{"compound": "hexagonal La₂O₃", "system": "La-site Ir (IrLa)", "method": "DD-RSH-CAM", "remark": "this charge state isn't settled", "closest iridium–oxygen distance, charge state -1 [angstrom]": 1.97, "off-center displacement of Ir (charge state -1) [angstrom]": 1.19, "closest iridium–oxygen distance, charge state -2 [angstrom]": 2.06, "off-center displacement of Ir (charge state -2) [angstrom]": 1.27, "closest iridium–oxygen distance, charge state -4 [angstrom]": 2.04, "off-center displacement of Ir (charge state -4) [angstrom]": 1.33}
{"compound": "ferroelectric NbLiO₃", "space_group": "R3c, No. 161", "system": "Li-site Ir (IrLi)", "method": "r2SCAN meta-GGA", "closest iridium–oxygen distance, charge state +6 [angstrom]": 1.85, "off-center displacement of Ir (charge state +6) [angstrom]": 0.18, "closest iridium–oxygen distance, charge state +5 [angstrom]": 1.91, "off-center displacement of Ir (charge state +5) [angstrom]": 0.18, "closest iridium–oxygen distance, charge state +4 [angstrom]": 1.90, "off-center displacement of Ir (charge state +4) [angstrom]": 0.19}